{"compound": "bare Cu(111)", "system": "surface Cu atom (bonded to 9 Cu, and to Si of the adsorbate; 0.1 Å below the adsorbate-free surface's top heavy atom; one of 2 alike) beside the adsorbed product of the step SiH2* → SiH* + H* (earlier: SiH4 dissociates at its bond to H, then the fragment gives H to the face), coverage 1.14 per nm²", "method": "r²SCAN ΔSCF on r²SCAN+rVV10 geometries", "remark": "its lab check passed, but had no case like this; the product may have lower forms", "BE(Cu 2p3/2) relative to the Fermi edge with single-line experimental calibration [eV]": 933.09, "ΔBE(Cu 2p3/2) vs. the substrate peak [eV]": 0.28, "initial-state component of the Cu 2p3/2 binding energy shift with respect to the substrate line [eV]": 0.42, "ΔBE_final(Cu 2p3/2) vs. substrate peak [eV]": -0.14}